Calculated properties

At the LDA level, rhombohedral vanadium(III) chloride (VCl3) (space group R-3, rhombohedral) shows a magnetization M of 0.5 Bohr magnetons per atom. At the MGGAC level, trigonal ZrMnTe4 (space group P-3m1, trigonal) (with the lattice vectors of TiMnTe4) shows a magnetization M of 0.5 Bohr magnetons per atom. At the v2-sregTM level, hexagonal TiCo7 (space group P-6m2, hexagonal) (remark: doubtful) shows a magnetization M of 1.1 Bohr magnetons per atom. At the PBEsol+U+D4 level, Na2PuCl6 (space group C2/m) shows a magnetization M of 0.4 Bohr magnetons per atom. At the LDA (VWN) level, tetragonal FeRhPt (space group I4mm, tetragonal) (sheared by +3.6% between the [001] and [100] axes) (remark: not the ground state) shows a magnetization M of 0.9 Bohr magnetons per atom. According to r2SCAN+D3(BJ), tetragonal Ca2MnO3Br (space group P4/nmm, tetragonal) (remark: not the ground state) has a magnetization M of 0.6 Bohr magnetons per atom. At the r²SCAN level, Fe2Ni (space group P-3m1) shows a magnetization M of 2.1 Bohr magnetons per atom. According to GGA-PBEsol, cubic VMoMnGe (space group F-43m, cubic) (remark: not the ground state) has a magnetization M of 0.2 Bohr magnetons per atom.